Computed values

Within DFT-r2SCAN, CrRh2Ge in I4/mmm is found to have a reflectance at 450 nm of 59 %, a reflectance at 550 nm of 63 %, a reflectance at 633 nm of 59 % and a reflectance at 650 nm of 59 %.
Within DFT-r2SCAN, BaSrRh4Sn2 in P-6m2 is found to have a reflectance at 450 nm of 48 %, a reflectance at 550 nm of 46 %, a reflectance at 633 nm of 50 % and a reflectance at 650 nm of 52 %.
Bi3Se4 in Cmmm was studied in r2SCAN+rVV10, where its reflectance at 450 nm equals 61 %, its reflectance at 550 nm equals 55 %, its reflectance at 633 nm equals 52 % and its reflectance at 650 nm equals 51 %.
Within DFT-r2SCAN, Al2Ga4Sr3 in C2/m is found to have a reflectance at 450 nm of 57 %, a reflectance at 550 nm of 57 %, a reflectance at 633 nm of 54 % and a reflectance at 650 nm of 53 %.
Within DFT-r2SCAN, MgHf3Zr2N6 in C2/m is found to have a reflectance at 450 nm of 36 %, a reflectance at 550 nm of 73 %, a reflectance at 633 nm of 77 % and a reflectance at 650 nm of 77 %.
Within DFT-r2SCAN, Ir3RuZr4 in I4/mmm is found to have a reflectance at 450 nm of 44 %, a reflectance at 550 nm of 48 %, a reflectance at 633 nm of 55 % and a reflectance at 650 nm of 56 %.
Within DFT-r2SCAN, GaIr3 in Imm2 is found to have a reflectance at 450 nm of 60 %, a reflectance at 550 nm of 59 %, a reflectance at 633 nm of 62 % and a reflectance at 650 nm of 62 %.
Within DFT-r2SCAN, VLaSi3 in P6_3/mmc is found to have a reflectance at 450 nm of 53 %, a reflectance at 550 nm of 54 %, a reflectance at 633 nm of 53 % and a reflectance at 650 nm of 52 %.
Within DFT-r2SCAN, Al4PtNiCo2 in R-3m is found to have a reflectance at 450 nm of 42 %, a reflectance at 550 nm of 41 %, a reflectance at 633 nm of 36 % and a reflectance at 650 nm of 36 %.
Within DFT-r2SCAN, AuLa2O4 in Cmce is found to have a reflectance at 450 nm of 15 %, a reflectance at 550 nm of 13 %, a reflectance at 633 nm of 16 % and a reflectance at 650 nm of 16 %.
Ni2Sc3Ge3 in Cmcm was studied in DFT-r2SCAN, where its reflectance at 450 nm equals 44 %, its reflectance at 550 nm equals 47 %, its reflectance at 633 nm equals 48 % and its reflectance at 650 nm equals 48 %.
Within DFT-r2SCAN, Ga4Au3Ca2Sb in P-4m2 is found to have a reflectance at 450 nm of 58 %, a reflectance at 550 nm of 54 %, a reflectance at 633 nm of 60 % and a reflectance at 650 nm of 60 %.